Computed values

Ca3Al2P4 (space group C2/c); r2SCAN+rVV10; formation energy -1.19 eV/atom
Hf4N3 (space group R3m); r2SCAN; formation energy -1.64 eV/atom